First-principles data

We ran LAK on r²SCAN geometries on an O atom (bonded to 2 In and 1 Ga at 1.83 to 2.20 Å) in a-InGaZnO4 model prepared by cooling at 3 K/ps (pristine structure from quench run 1) (remark: such values missed their lab check; a learned potential made the glass) and found that its quadrupole coupling C_Q of ¹⁷O is -4.72 MHz.